Computed values

magnesium silver indium telluride (MgAgInTe3) (Cm) / HSE03 (remark: doubtful) / hole mass (harmonic mean over directions) 0.622 m_e
intermetallic NaCaBi (F-43m) / LDA / hole mass (harmonic mean over directions) 1.678 m_e / shear modulus (Hill average) 15.40 GPa / Young's modulus (Hill average) 39.41 GPa / elastic constant C11 50.99 GPa / elastic constant C12 19.19 GPa
strontium thiogallate (I422) / GGA-PBEsol / hole mass (harmonic mean over directions) 0.828 m_e / shear modulus (Hill average) 24.04 GPa / Young's modulus (Hill average) 59.74 GPa / elastic constant C11 60.70 GPa / elastic constant C12 22.78 GPa / elastic constant C13 18.95 GPa
rubidium scandium cadmium fluoride (RbScCdF6) (P312) / GGA-PBEsol (remark: doubtful) / hole mass (harmonic mean over directions) 7.275 m_e
sodium aluminum sulfide (NaAlS2) (I-4m2) / r²SCAN / hole mass (harmonic mean over directions) 0.985 m_e
cadmium zinc selenide (Cd4ZnSe5) (I-4m2) / rev-vdW-DF2 / hole mass (harmonic mean over directions) 0.126 m_e
barium gallate (Fd-3m) / r2SCAN+D4 / hole mass (harmonic mean over directions) 1.836 m_e / highest zone-centre vibration of the computed cell 715.5 cm⁻¹
P4SeS (P-1) / r2SCAN+D3(BJ) / hole mass (harmonic mean over directions) 0.554 m_e / highest zone-centre vibration of the computed cell 478.2 cm⁻¹ / energy of mixing from P2Se and P2S in the P21/m structure -1.742 meV/atom
strontium silver antimonide (Sr2AgSb) (R-3m) / mBJ (remark: doubtful) / hole mass (harmonic mean over directions) 0.103 m_e
beryllium magnesium zinc telluride (BeMgZn2Te4) (P-42m) / HSE06 / hole mass (harmonic mean over directions) 0.431 m_e / shear modulus (Hill average) 23.21 GPa / Young's modulus (Hill average) 60.12 GPa / highest zone-centre vibration of the computed cell 415.1 cm⁻¹ / energy of mixing from BeZn3Te4 and BeMg3Te4 in the P-43m structure 10.36 meV/atom / Poisson's ratio (Hill average) 0.295
Ca3BBiO3 (P63/mmc) / GGA-PBEsol / hole mass (harmonic mean over directions) 0.464 m_e / shear modulus (Hill average) 41.57 GPa / Young's modulus (Hill average) 102.1 GPa / elastic constant C11 140.2 GPa / elastic constant C12 43.24 GPa
Hg3Al3Sb3SO2 (Cm) / GGA-PBEsol (remark: doubtful) / hole mass (harmonic mean over directions) 0.261 m_e
InAl3BP5 (R3m) / r²SCAN / hole mass (harmonic mean over directions) 0.362 m_e
KCdSbBr6 (P312) / GGA-PBEsol (remark: doubtful) / hole mass (harmonic mean over directions) 4.253 m_e
Sr2TeCl2 (P-3m1) / LDA (remark: doubtful) / hole mass (harmonic mean over directions) 0.708 m_e
BSeF (R3m) / r2SCAN+D3(BJ) (remark: doubtful) / hole mass (harmonic mean over directions) 0.325 m_e